| formula | system | functional | remark | result |
|---|---|---|---|---|
| (100)-oriented TiN with 8.4 × 10¹⁴ fluorine atoms/cm² added to its bare surface | recoil ejection of TiF from the surface, outward momentum normal to the surface imparted to the entire TiF moiety, attached via 5 Ti–N bonds with its Ti lying 1.77 Å beneath the topmost atom, 0.71 nm² simulation cell, 0 K | r2SCAN+rVV10 on r2SCAN geometries | not checked against measurements | energy required to fully detach neutral TiF without re-optimisation of either fragment 8.63 eV |
| initially adsorbate-free Al(111) slab with O added at an areal density of 10.9 nm⁻² | recoil ejection of Al from the surface, Al kicked along the outward surface normal, bonded to the surface by 9 Al-Al and 3 Al-O bonds, 0.68 Å beneath the topmost atom, 0.83 nm² supercell, T = 0 K | DFT-r2SCAN | this method missed its lab check on differences between elements' cohesive energies | unrelaxed binding energy of Al (cost of removal as a neutral atom, all atoms fixed) 8.03 eV |
| fluorinated monoclinic HfO2(-111) at a coverage of 18.3 F nm⁻² | recoil ejection of O from the surface, 1.31 nm² slab at 0 K, O launched along the outward normal from 1.84 Å below the top atom, 3 bonds to substrate Hf | PBEsol on r2SCAN geometries | not checked against measurements | unrelaxed binding energy of O (cost of removal as a neutral atom, all atoms fixed) 10.17 eV |
| initially bare Ge(100), with buckled dimers (p(2×2)), then modified (added HF: 6.3 per nm²) | recoil ejection of GeF2 from the surface, kick along the outward normal to the group GeF2 as a whole, which has 2 Ge-Ge bonds to the surface and whose Ge lies 3.38 Å below the highest atom, 1.28 nm² cell at 0 K | PBEsol on r2SCAN geometries | the same calculation in r2SCAN missed its lab check on differences between elements' cohesive energies | energy required to fully detach neutral GeF2 without re-optimisation of either fragment 2.61 eV |